DFT results

Formula	Symmetry	Method	r2SCAN volume at 300 K including vibrational effects [Å^3/atom]
rock-salt SnAs	Fm-3m	r2SCAN+rVV10, at 300 K with vibrations	23.83